Computed values

Within r²SCAN, Bi2 Cd1 Ir9 Sn8 (space group P-3m1, no. 164) is found to have an enthalpy of formation of -0.16 eV/atom. Within r²SCAN, SrPbAl4O2(BO3)4 (space group R-3) is found to have an enthalpy of formation of -2.87 eV/atom.